According to r²SCAN+rVV10+SOC, a Ge-for-Ga substitution in GaPt2Ti3 (P4/mmm) (substitution level 1/4) has a N(E) within ~0.4 eV of E_F of 0.894 states/eV per atom.